DFT results

Within r2SCAN, PdFe₄Hf in F-43m, no. 216 (sheared by +2.25% between the [110] and [001] axes) is found to have a calculated VBM–CBM gap of 0.00 eV.